First-principles data

| Compound | Space group | Case | Method | Surface energy [J/m²] |
|---|---|---|---|---|
| orthorhombic Zn2PtCa(110) | Pnma | - | r²SCAN | 1.02 |
| tetragonal RuCoNb(001) | I4mm | - | r²SCAN | 2.33 |
| Ir4Al13 | C2/m | (11-2) surface | r²SCAN | 1.42 |
| TiIrGe | Ima2 | (110) surface | r²SCAN | 1.66 |